First-principles data

r2SCAN predicts that monoclinic VCeO4 [P21/m, No. 11] has a mass per unit volume of 4.93 g/cc, a formation energy ΔEcp relative to the most competing phases of 166 meV atom⁻¹ and a cohesive energy (E_coh) of 6.42 eV atom⁻¹. As measured, VCeO4 (wakefieldite, zircon type, I41/amd) has a density of 4.8 g/cm³ (calculated from X-ray cell, natural mineral with small Pb content).